Formula; Symmetry; System; Method; Remark; Result
Al-site Ru at the [1-10] symmetric tilt Σ3 (112) grain boundary in CsCl-type RhAl; -; 1 solute atom per 0.87 nm²; RPBE; "not checked against measurements; a lower, rearranged form isn't counted"; energy change on moving the solute from a substitutional site in bulk RhAl to the most stable segregation site -1.03 eV
gaseous ReI4; -; name: rhenium tetraiodide; CCSD(T)//ωB97X-D3(BJ); "not checked against measurements; probably a little low, as the bonds to iodine come out too short"; "EA_vert 2.79 eV; VDE of the anion 3.94 eV"
solid Ru(C5H4Me)2; -; molecular crystal, space group P21/c, 4 formula units per primitive cell, hypothetical packing copied from the Fe analogue; rev-vdW-DF2; this method missed its lab check on differences between like compounds; zero-point energy change on sublimation -3.0 kJ mol⁻¹
gaseous MoH(CO)4⁺; -; singlet, cation of: tetracarbonylhydridomolybdenum; ωB97X-D3(BJ); -; "Mo–H distance 1.650 angstrom; minimum Mo–C distance between central atom and ligand 1.977 angstrom; longest centre–ligand distance r_max(Mo–C) 2.136 angstrom; narrowest C–Mo–C angle 82 °; largest C–Mo–C bond angle 177 °; smallest C–Mo–H valence angle 60 °"
gaseous AlF2I; -; -; r²SCAN+rVV10; -; dimerization energy per dimer, negative if bound -2.11 eV
Hf_Co in CoSi(100) (Co/Si-terminated, site depth 0.9 Å); -; -; rev-vdW-DF2; -; "Hf height above the topmost atoms of the clean surface -0.43 angstrom; Hf displacement from the ideal lattice site 0.79 angstrom; distance between Hf and the closest Co atom 2.61 angstrom; distance between Hf and the closest Si atom 2.63 angstrom; Bader effective charge of Hf 1.45 e; maximum displacement of the host atoms 1.18 angstrom"
beta-silicon nitride; P63/m, hexagonal; Os_Si, N↑ − N↓ equivalent to 1 μB at q = -1 and 0 μB at q = -2, higher-lying local minimum at q = -1; HISS + one-dimensional multiphonon theory with HSE06 coupling; "one charge is never the lowest (negative U); the spin is unsure; from an extrapolated curve; other routes probably dominate; such values missed their lab check badly, and real capture can be far faster"; σ_p (direct multiphonon, 300 K, q = -2) 1e-18 cm²
a-SiCN:H (39 at.% H, Si36N22C28H54); -; reaction Si-N + NH3 → Si-NH2 + H-N of one molecule with one Si-N bond, one typical site, r(Si–N) = 1.72 Å, CN of attacked Si = 2 N + 2 C, CN of leaving N = 3 Si, θ(Si–N–Si) = 113°, 121° from the reacting bond; r²SCAN on r²SCAN+rVV10 geometries; "the same calculation in r2SCAN+rVV10 missed its lab check on reaction energies; the glass is a bond-switching model; other bonds change too; the attacked bond doesn't fully break"; ΔE_rxn (vs. free molecule + empty glass, negative = favourable) 1.67 eV